Calculated properties

3C-silicon carbide in No. 216, substitutional boron impurity at the silicon site, 1×10²⁰ cm⁻³ of defects in the -1 charge state, neglecting phonon-carrier scattering by HSE06 (partly with r2SCAN force constants) + T-matrix and Boltzmann transport (remark: the same calculation in r2SCAN missed its lab check on dopants that give free carriers; the defect's scattering is probably a little low) -> phononic thermal conductivity k_ph at 200 K 759 W/(m·K), phononic thermal conductivity k_ph at 400 K 309 W/(m·K), phononic thermal conductivity k_ph at 600 K 197 W/(m·K)
a-SiO₂ slab with 4.1 surface OH per nm², MoCl5 adsorbed on a full inhibitor layer of benzotriazole (bound by benzotriazole + OH* → C6H4N3* + H2O; 2.1 per nm²), less one molecule per cell,, 1.45 nm² surface unit cell by HSE06-D3(BJ)//r2SCAN+rVV10 (remark: not checked against measurements; one patch of a glass that a learned potential made; the reference layer relaxed to a lower form; the slab has a lower form) -> adsorption energy for molecular (undissociated) adsorption, negative if favourable -1.01 eV